First-principles data

We ran PBEsol on HSE06 geometries on substitutional iron in silicon (charge 0, spin 2, about Cs symmetry, nucleus: Si with 3 Si at 2.34 to 2.36 Å and 1 Fe at 2.44 Å, 2.44 Å from the atom with the most spin) (remark: not a gapped ground state in this method) and found that its spin density integrated over the atom's Voronoi cell is 0.002 electrons.